1. Sc3GaN2 (space group P63/mmc): r2SCAN width of the hyperbolic range of photon energy 0.55 eV, chroma C* 15, lightness L* 73, redness a* 6, yellowness b* 14, least plasma energy over polarisations 1.31 eV
2. CrB-type PrNi: r2SCAN width of the hyperbolic range of photon energy 0.00 eV, chroma C* 2, lightness L* 81, redness a* -2, yellowness b* 0.0, least plasma energy over polarisations 3.25 eV
3. CrB-type ScSi (space group Cmcm): r2SCAN width of the hyperbolic range of photon energy 0.42 eV, chroma C* 4, lightness L* 71, redness a* 0.00, yellowness b* -4, least plasma energy over polarisations 2.37 eV
4. Zr2ZnN (space group Cmcm, #63): r2SCAN width of the hyperbolic range of photon energy 0.00 eV, chroma C* 3, lightness L* 78.3, redness a* 3, yellowness b* 1, least plasma energy over polarisations 2.35 eV
5. Ti2Ta2In (space group I4/mmm, #139): r2SCAN width of the hyperbolic range of photon energy 0.00 eV, chroma C* 9, lightness L* 78, redness a* 4, yellowness b* 8, least plasma energy over polarisations 1.90 eV
6. Hf2NbIn (space group Cmcm, #63): r2SCAN+rVV10 width of the hyperbolic range of photon energy 0.00 eV, chroma C* 2, lightness L* 75, redness a* 2, yellowness b* -1, least plasma energy over polarisations 2.86 eV
7. Zr3Ge (space group P42/n): r2SCAN width of the hyperbolic range of photon energy 0.00 eV, chroma C* 5, lightness L* 77, redness a* 1, yellowness b* 5, least plasma energy over polarisations 1.38 eV
8. Cu2MnAl Heusler alloy (space group Fm-3m, #225): r2SCAN width of the hyperbolic range of photon energy 0.00 eV, chroma C* 30, lightness L* 75.3, redness a* 17, yellowness b* 25, least plasma energy over polarisations 7.26 eV
9. Sc2GeN (space group P6_3/mmc, #194): r2SCAN width of the hyperbolic range of photon energy 0.00 eV, chroma C* 4, lightness L* 77, redness a* 3, yellowness b* -3, least plasma energy over polarisations 1.85 eV
10. L12 Zr3In: r2SCAN width of the hyperbolic range of photon energy 0.00 eV, chroma C* 3, lightness L* 80, redness a* -2, yellowness b* 2, least plasma energy over polarisations 3.74 eV
11. Sr2Rh12As7 (space group P-6, #174): r2SCAN width of the hyperbolic range of photon energy 0.00 eV, chroma C* 3, lightness L* 79, redness a* -1, yellowness b* 3, least plasma energy over polarisations 1.76 eV
12. Nb2Mo2C3 (space group C2/m, #12): r2SCAN width of the hyperbolic range of photon energy 0.00 eV, chroma C* 4, lightness L* 80, redness a* -2, yellowness b* 4, least plasma energy over polarisations 3.29 eV
13. Ta6SiC3 (space group P2_1/m, #11): r2SCAN width of the hyperbolic range of photon energy 0.00 eV, chroma C* 2, lightness L* 77, redness a* 1, yellowness b* 1, least plasma energy over polarisations 2.25 eV
14. Sc2Hf2N3 (space group C2/m): r2SCAN width of the hyperbolic range of photon energy 0.00 eV, least plasma energy over polarisations 2.63 eV, ratio of the second-greatest to the greatest of the three principal plasma energies 0.94, plasmonic quality −ε1/ε2 at 633 nm 0.00, mean ε2 of the transitions between bands from 800 to 2500 nm 27.8
15. Ca9Mg4Ni (space group P6_3/mmc, #194): r2SCAN width of the hyperbolic range of photon energy 0.00 eV, chroma C* 5, lightness L* 89.4, redness a* 0.00, yellowness b* 5, least plasma energy over polarisations 2.50 eV
16. Sc2NiSi (space group P21/m): r2SCAN+rVV10 width of the hyperbolic range of photon energy 0.00 eV, chroma C* 3, lightness L* 77, redness a* 0.00, yellowness b* 3, least plasma energy over polarisations 0.85 eV